Computed values

| compound | space group | case | functional | first inflection of the N K edge with half a hole [eV] | first peak of the N K edge with half a hole [eV] | cross-section at the first peak of the N K edge with half a hole [Mb] | tallest peak of the N K edge with half a hole [eV] |
|---|---|---|---|---|---|---|---|
| Sc₄NCl₅ | C2/m, monoclinic | element: N, hole: half | r2SCAN, with half a hole | 398.3 | 398.9 | 1.552 | 401.1 |